Calculated properties

| compound | space group | theory | magnetization M [μB/atom] |
|---|---|---|---|
| triclinic KOH·4H$_{2}$O | P1 | r²SCAN+rVV10 | 0.00 |
| rhombohedral BF$_{3}$ (boron trifluoride) | R$\bar{3}$c | r²SCAN+D4 | 0.00 |
| rhombohedral AgNiAsO$_{4}$ | R$\bar{3}$ | r²SCAN | 0.00 |
| rhombohedral Ag$_{3}$WO$_{3}$F$_{3}$ | R3 | r²SCAN | 0.00 |
| monoclinic ThAu$_{2}$Ge$_{2}$ | C2/m | r²SCAN | 0.00 |
| monoclinic UNi$_{4}$C$_{2}$ | P2$_{1}$/c | r²SCAN | 0.17 |
| triclinic Sr$_{3}$P$_{4}$O$_{13}$ (strontium tetraphosphate) | P1 | r²SCAN | 0.00 |
| tetragonal BaLa$_{2}$W$_{2}$O$_{3}$N$_{4}$ | I4/mmm | r²SCAN+rVV10 | 0.00 |
| hexagonal Pd$_{2}$Tl | P6$_{3}$/mmc | r²SCAN | 0.00 |
| hexagonal K$_{3}$MnO$_{3}$Br | P6$_{3}$/m | r²SCAN | 0.00 |
| hexagonal GdNiSi | P$\bar{6}$m2 | PBE | 2.40 |
| monoclinic Na$_{2}$Ag$_{2}$SnO$_{4}$ | C2/m | r²SCAN | 0.00 |
| monoclinic SnNb$_{2}$Te$_{4}$ | P2$_{1}$/c | r²SCAN+rVV10 | 0.00 |
| tetragonal LiNiS$_{2}$ | I$\bar{4}$2d | r²SCAN | 0.00 |
| orthorhombic Co$_{3}$P (tricobalt phosphide) | Cmcm | r²SCAN | 0.70 |
| orthorhombic Ti$_{3}$Ru$_{2}$PdSb$_{3}$ | Imm2 | r²SCAN | 0.00 |